With RPBE ΔSCF on r²SCAN+rVV10 geometries, we obtain for a surface Al atom (bonded to 5 Al, and to O and N of the adsorbate; 0.4 Å above the adsorbate-free surface's top heavy atom) beside intact adsorbed N2O on bare Al(111) (coverage 0.91 per nm²) (remark: its lab check passed, but had no case like this; at best metastable, as a reacted form is lower) an Al 2p3/2 core-level binding energy relative to E_F (calibrated against one experimental peak) of 73.15 eV and a binding energy offset of the aluminum 2p3/2 photoemission peak from the substrate's own peak of 0.51 eV.

With HSE06 ΔSCF on r²SCAN+rVV10 geometries, we obtain for a surface Al atom (bonded to 3 O, and to Cl of the adsorbate; 0.3 Å above the adsorbate-free surface's top heavy atom; one of 3 alike) beside intact adsorbed InCl3 on bare alpha-Al2O3 (0001) (coverage 0.73 per nm²) (remark: its lab check passed, but had no case like this; its calibration, in a metal, may not carry over) a BE(Al 2p3/2) relative to E_vac of the surface prior to adsorption (single-line experimental calibration) of 79.02 eV.